Calculations on the copper magnesium tin telluride Cu2MgSnTe4 [I-42m, No. 121] with r2SCAN yield a calculated density of 5.40 g/cm3, a formation energy with respect to competing phases of 23 meV/atom and an atomisation energy per atom of 3.11 eV atom⁻¹.
With r²SCAN+rVV10, we obtain for the zirconium boride ZrB4 [P4/mbm, No. 127] (spin polarisation off) a calculated density of 4.79 g/cm3, an atomisation energy per atom of 6.66 eV atom⁻¹ and a DOS(EF) of 0.198 per eV per atom.
With r2SCAN, we obtain for Heusler Au2ZrIn a calculated density of 12.84 g/cm3, a formation energy with respect to competing phases of 29 meV/atom, an atomisation energy per atom of 4.26 eV atom⁻¹ and a DOS(EF) of 0.31 per eV per atom.
With r²SCAN+rVV10, we obtain for CrVO4-type InPO4 a calculated density of 4.85 g/cm3, a formation energy with respect to competing phases of -69 meV/atom and an atomisation energy per atom of 5.23 eV atom⁻¹. As measured, it has a density of 4.828 g/cm³ (orthorhombic).
With r2SCAN, we obtain for Na7LiSr8Mn8H48 [Cm] a calculated density of 2.80 g/cm3, a formation energy with respect to competing phases of 2 meV/atom and an atomisation energy per atom of 2.59 eV atom⁻¹.
Calculations on KSrP [Pnma] with r2SCAN yield a calculated density of 2.74 g/cm3, a formation energy with respect to competing phases of -58 meV/atom and an atomisation energy per atom of 2.94 eV atom⁻¹.
With r2SCAN, we obtain for ScMg15Cu16As16H [Pm, No. 6] (spin polarisation off) a calculated density of 5.54 g/cm3 and an atomisation energy per atom of 3.28 eV atom⁻¹.
Calculations on intermetallic DyAg7Al5 [Imm2, No. 44] with r2SCAN yield a calculated density of 7.74 g/cm3, a formation energy with respect to competing phases of -10 meV/atom and a DOS(EF) of 0.31 per eV per atom.
Calculations on Cu4O(PO4)2 [P-1, No. 2] with r2SCAN yield a calculated density of 4.51 g/cm3, a formation energy with respect to competing phases of 11 meV/atom and an atomisation energy per atom of 4.73 eV atom⁻¹.
Calculations on the lithium zinc aluminum selenide LiZn2AlSe4 [I-42m, No. 121] with r2SCAN yield a calculated density of 4.37 g/cm3, a formation energy with respect to competing phases of 6 meV/atom and an atomisation energy per atom of 3.33 eV atom⁻¹.
Calculations on the lanthanum bismuth telluride La4Bi2Te [I-42d, No. 122] with r²SCAN+rVV10 yield a calculated density of 7.88 g/cm3, a formation energy with respect to competing phases of 47 meV/atom, an atomisation energy per atom of 4.77 eV atom⁻¹ and a DOS(EF) of 0.99 per eV per atom.
With r2SCAN, we obtain for the tantalum boride Ta8B11 [Imm2, No. 44] a calculated density of 13.21 g/cm3, a formation energy with respect to competing phases of 18 meV/atom, an atomisation energy per atom of 7.74 eV atom⁻¹ and a DOS(EF) of 0.23 per eV per atom.